According to rVV10, HfS6Ti2 [R-3] (with the lattice vectors of HfZr2S6) (remark: doubtful: the cells may differ in a second way, such as a distortion that only some of them made, so their differences needn't come from the stated change) has a lowest zone-centre optic mode frequency (negative when imaginary) of 66.25 cm⁻¹.
At the HSE06 hybrid DFT level, Pd3W [P6_3/mmc] shows a lowest zone-centre optic mode frequency (negative when imaginary) of 94.37 cm⁻¹.
At the DFT (PBEsol) level, RuSn2 [I4/mcm] ((100)-plane biaxial strain: +1.6%, cell clamped out of plane) shows a lowest zone-centre optic mode frequency (negative when imaginary) of 73.89 cm⁻¹.
According to r2SCAN meta-GGA, MnNb3Ta2 [R-3m] has a lowest zone-centre optic mode frequency (negative when imaginary) of 100.3 cm⁻¹.
According to PET-OMat-S (machine-learned potential), AlAu2LaZn [I-4m2] has a lowest zone-centre optic mode frequency (negative when imaginary) of 51.95 cm⁻¹.
According to PET-MAD-S 1.6 (machine-learned potential), IrMo5NbPt [Pmm2] has a lowest zone-centre optic mode frequency (negative when imaginary) of 62.47 cm⁻¹.
According to DFT (PBEsol), MgZrPd2 [Fm-3m] has a lowest zone-centre optic mode frequency (negative when imaginary) of 91.37 cm⁻¹.
At the DFT (PBEsol) level, In4LaSc [P6/mmm] shows a lowest zone-centre optic mode frequency (negative when imaginary) of 26.39 cm⁻¹, a phonon-limited in-plane resistivity ρ_ab at 300 K of 50.10 μΩ·cm, a 300 K lattice-scattering resistivity along c of 66.46 μΩ·cm, an EPC constant λ of 0.439 and a 300 K electron mean free path of 5.112 nm.
At the HSE06 hybrid DFT level, Rb2YH5 [I4mm] shows a lowest zone-centre optic mode frequency (negative when imaginary) of -126.3 cm⁻¹.
At the MACE-MPA-0+D3(BJ) (machine-learned potential) level, HfZr2Se3S3 [P1] shows a lowest zone-centre optic mode frequency (negative when imaginary) of 55.62 cm⁻¹.
According to DFT (PBEsol), ordered NbTiGe0.5Si0.5 [P4mm] has a lowest zone-centre optic mode frequency (negative when imaginary) of 111.5 cm⁻¹.
At the DFT-LDA level, CuMg2Ni [Fm-3m] shows a lowest zone-centre optic mode frequency (negative when imaginary) of 119.3 cm⁻¹.
According to r2SCAN meta-GGA, AlB4N5 [I-4m2] has a lowest zone-centre optic mode frequency (negative when imaginary) of 258.0 cm⁻¹, an orientation-averaged phonon thermal conductivity at 300 K of 242.4 W/(m K), a κ_lat ⊥ c at 300 K of 296.9 W/(m K) and a mean κ_lat of the monoisotopic crystal at T = 300 K of 284.2 W/(m K).
According to DFT-LDA, AlAs2Ga2P [I-4m2] has a lowest zone-centre optic mode frequency (negative when imaginary) of 79.73 cm⁻¹.
According to MACE-MPA-0 (machine-learned potential), Fe3V [I4/mmm] has a lowest zone-centre optic mode frequency (negative when imaginary) of 114.1 cm⁻¹.
At the CHGNet 0.3.0 (machine-learned potential) level, Ba2O6RuZn [Fm-3m] (+2% uniaxial deformation along [111]) (remark: not the ground state) shows a lowest zone-centre optic mode frequency (negative when imaginary) of -53.04 cm⁻¹.
According to r2SCAN meta-GGA, O3Sr2Zn [Pnma] ((100)-plane biaxial strain: +2%, cell clamped out of plane) has a lowest zone-centre optic mode frequency (negative when imaginary) of 57.76 cm⁻¹, an average high-frequency dielectric constant of 3.764 and a polarization-averaged long-wavelength refractive index of 1.940.
According to r2SCAN meta-GGA, InO4P [Cmmm] (shear strain of +3.6% between the [010] and [100] directions) (remark: doubtful: two programs disagree under PBEsol) has a lowest zone-centre optic mode frequency (negative when imaginary) of -138.5 cm⁻¹.
According to DFT (PBEsol), Cd4PbS3Se2 [Imm2] has a lowest zone-centre optic mode frequency (negative when imaginary) of 23.10 cm⁻¹, an average high-frequency dielectric constant of 6.910 and a polarization-averaged long-wavelength refractive index of 2.629.
According to DFT-LDA, Zn3SnTe4 [I-42m] has a lowest zone-centre optic mode frequency (negative when imaginary) of 23.56 cm⁻¹.
According to PET-OMat-S+D3(BJ) (machine-learned potential), Cl2SSr2 [P-3m1] (with the lattice vectors of Ca2SCl2) has a lowest zone-centre optic mode frequency (negative when imaginary) of 87.49 cm⁻¹.
At the r2SCAN meta-GGA level, Co4Ti3Ni [Im-3m] shows a lowest zone-centre optic mode frequency (negative when imaginary) of 70.37 cm⁻¹.
At the DFT (PBEsol) level, CuPtWZn [F-43m] shows a lowest zone-centre optic mode frequency (negative when imaginary) of 122.4 cm⁻¹.
At the r2SCAN meta-GGA level, ordered CsO4I0.5Br0.5 [I-4m2] (+1% equibiaxial strain in (001)) shows a lowest zone-centre optic mode frequency (negative when imaginary) of -40.72 cm⁻¹, an average high-frequency dielectric constant of 2.434, a polarization-averaged long-wavelength refractive index of 1.560 and a Δn (n_e − n_o) of -0.004.